r²SCAN+rVV10 predicts that the reaction [C7H5O2]* + Ru(tmm)(CO)3 → [C7H5O2]Ru(tmm)(CO)2* + CO (Ru(tmm)(CO)3 = tricarbonyl(trimethylenemethane)ruthenium) at a full inhibitor layer of benzoic acid (bound by PhCOOH + OH* → C7H5O2* + H2O; 3.4 per nm²) on a-SiO₂ slab with 4.1 surface OH per nm² (surface cell area 1.45 nm²) (remark: one patch of a glass that a learned potential made; the slab has a lower form) has a q_Bader of the reacting O atom at the transition state of -1.22 e, a q_Bader of the reacting Ru atom at the transition state of 0.89 e and a q_Bader of the reacting C atom at the transition state of 1.17 e.
r²SCAN+rVV10 predicts that the reaction HfCl4 → HfCl3* + Cl* at a full inhibitor layer of benzoic acid (bound by PhCOOH + OH* → C7H5O2* + H2O; 5.0 per nm²) on amorphous HfO2 with 6.7 OH per nm² (1.19 nm² cell) (remark: one patch of a glass that a learned potential made) has a q_Bader of the reacting O atom at the transition state of -1.37 e and a q_Bader of the reacting Cl atom at the transition state of -0.68 e.